DFT results

According to PBEsol on r2SCAN+rVV10 geometries, a free-standing (011) film of 12 cation layers cut from polar orthorhombic (Pca21) HfO2 (polar axis c, with 3 H2O taken up on each face and 1 × (H⁺ taken off on the positive face and H⁺ added on the negative face) per 37 Å² cell) (remark: not checked against measurements; the bare film is only metastable) has an energy change from the bare film (per cell, taking up H2O, negative if favorable) of -10.027 eV.
At the one-shot HSE06 on r2SCAN+rVV10 orbitals and geometries level, a polar o-phase (Pca21) Hf0.5Zr0.5O2 (011) film with 8 layers of metal ions and vacuum on both sides (polarization along the c axis, alternating Hf/Zr layers, coverage of 1 HF per 37 Å² on each surface) (remark: not checked against measurements; includes the effect of the field from its faces' net charge; the bare film is only metastable; it may have no barrier to the lower form; only metastable) shows an energy change from the bare film (per HF taken up, negative if favorable) of -2.420 eV.